Calculated properties

We ran HSE06 hybrid DFT on Au on Ti's site in amorphous TiO2 (remark: this method failed its lab check; a learned potential made the glass) and found that its std. dev. of the 0/-1 charge transition level (above VBM, over sites) is 0.12 eV, its std. dev. of the -1/-2 charge transition level (above VBM, over sites) is 0.28 eV, its std. dev. of the -2/-3 charge transition level (above VBM, over sites) is 0.24 eV and its std. dev. of the -1/-3 charge transition level (above VBM, over sites) is 0.17 eV.